Computed values

Within r²SCAN, the (032) twin boundary in TiSi2 with the C54 structure (axes labelled so that a < b < c) is found to have a nearest-neighbour Si–Si spacing (minimum) of 2.38 Å, a nearest-neighbor Si-Ti distance (shortest) of 2.51 Å and a nearest-neighbour Ti–Ti spacing (minimum) of 2.65 Å.
An O atom (bonded to 1 In and 2 Ga; 3.72 Å from the defect) at an O vacancy (charge 0; the missing O was bonded to 3 Ga; nearest metals Ga at 1.4 Å, Ga at 1.5 Å, Ga at 2.3 Å, Ga at 2.7 Å and Ga at 3.4 Å) in In-Ga-O in the amorphous phase (In:Ga at. ratio 1:5) was studied in LAK on r²SCAN geometries (remark: such values missed their lab check; a learned potential made the glass; includes a lasting rearrangement of the glass), where its ¹⁷O NMR quadrupolar coupling parameter C_Q equals 4.44 MHz.
Within harmonic transition-state theory on RPBE//rev-vdW-DF2, the reaction Co(acac)2* + H* → Co(acac)* + Hacac* on Si-terminated CoSi2(111) (Hacac: acetylacetone (enol), acac: acetylacetonate) (remark: a lower path, on which other bonds change too, may exist; only an estimate, as no saddle converged) is found to have a log10(kf/s⁻¹) at 200 °C, per site at unit coverages of 10.3, a log10(kf/s⁻¹) at 300 °C, per site at unit coverages of 11.3, a log10(kf/s⁻¹) at 400 °C, per site at unit coverages of 12.0 and a log10 kb (s⁻¹ per site, unit coverages) at 300 °C of 4.9.
Within r²SCAN, thorium segregated at the Ir(111)∥Ti(0001) coincidence interface (substituting on the most compressed Ir site, one solute atom per 1.02 nm², matched at 16:13 surface cells, rotated by 13.9°, Ti strained by 2.7% and 2.7%) (remark: not checked against measurements; an idealized interface, with no sites tried inside the Ti; the interface's composition is only metastable; a lower structure may exist) is found to have a segregation energy ΔE_seg from a bulk Ir substitutional site (negative if bound) of -0.36 eV.
Within r²SCAN, a Ga atom (bonded to 4 O; 2.78 Å from the defect) at interstitial H (charge +1; as a hydroxyl; nearest metals In at 2.6 Å, In at 2.7 Å, Ga at 2.8 Å, In at 2.8 Å and Ga at 2.9 Å) in In-Ga-O in the amorphous phase (In:Ga at. ratio 1:1) (remark: such values missed their lab check; a learned potential made the glass) is found to have a gallium-71 quadrupolar coupling C_Q of -13.5 MHz and an electric field gradient asymmetry parameter of 0.60.
Within optB88-vdW//r²SCAN+rVV10, the reaction BuSH → C4H9S* + H* (by C-H scission; BuSH = butanethiol) on bare platinum(111) (supercell area of 1.07 nm²) (remark: not checked against measurements; its electronic state is in doubt) is found to have a reaction energy from the separated reactants to the adsorbed products, with the surface annealed of -1.57 eV.
An O atom (bonded to 2 In and 1 Zn; 2.67 Å from the defect) at an O vacancy (charge +2; the missing O was bonded to 4 In; nearest metals In at 2.3 Å, In at 2.3 Å, In at 2.6 Å, In at 2.6 Å and In at 3.3 Å) in amorphous 4:2:3 indium-gallium-zinc oxide was studied in r²SCAN (remark: not checked against measurements; a learned potential made the glass; without the cell's charged background, about 0.2 eV higher per unit of positive charge; with the core hole its sign may differ), where its initial-state chemical shift of the O 1s binding energy from its mean in the defect-free film equals -0.10 eV and its initial-state O 1s core-level shift (CLS) from the same atom's binding energy in the pristine structure equals 0.54 eV.
Within GGA-PBEsol, P21/c HfO2 with 6.25% of the cations replaced by Er, charge-balanced by O vacancies at 1.56% site concentration (zero pressure, one Hf30Er2O63 SQS) (remark: not checked against measurements) is found to have an energy relative to the polar o-phase (Pca2_1) of -51.6 meV per formula unit.